1. SrIrZn$_{2}$ (P6$_{3}$/mmc): PBEsol formation energy from the elements -0.2 eV atom⁻¹
2. Ta$_{2}$W$_{3}$Mo$_{2}$ (C2/m): WC (remark: doubtful: it includes the strain energy of another functional's geometry) formation energy from the elements -0.1 eV atom⁻¹
3. Hf$_{3}$TiV$_{2}$Si$_{4}$Ge$_{2}$ (Pmm2): TM (remark: doubtful: the cell isn't fully relaxed) formation energy from the elements -0.5 eV atom⁻¹
4. Cd2Hg8SeS3Te6 (Pm): PET-MAD-S 1.6 (machine-learned potential) formation energy from the elements -0.3 eV atom⁻¹
5. SrCaIrGaO$_{6}$ (Cm): MACE-MPA-0 (machine-learned potential) formation energy from the elements -2.1 eV atom⁻¹
6. BaAu2SnSb (I-4m2): PBEsol formation energy from the elements -0.6 eV atom⁻¹
7. Sc$_{2}$FeSiGe (C2/m): r²SCAN formation energy from the elements -0.7 eV atom⁻¹
8. Sr$_{2}$PdAg$_{3}$Sb$_{4}$ (P$\bar{4}$m2): r²SCAN formation energy from the elements -0.5 eV atom⁻¹